Task: estimate the HSE06 result for CaFe₂Si₂ [I4/mmm, no. 139].
Answer: DOS near EF (about ±0.2 eV) 0.398 states/eV per atom, electron spin polarization in an energy window around EF -17.39 % and maximum local spin moment 3.030 μ_B